Simulation summary

- rhombohedral potassium niobium oxide [R3m, #160], vanadium on the Nb site, 25% V doping: HSE06 unit-cell parameter a 5.633 Å, unit-cell parameter c 6.954 Å, average nearest-neighbor distance at the 6-coordinate dopant site 1.956 Å, volume change per atom -1.431 %
- Fe4Y3Si4 [I-43m, #217], neutral Xe interstitial (Xe_i), 33-atom cell, μi = μi(pure element): r²SCAN+rVV10 defect formation energy 9.15 eV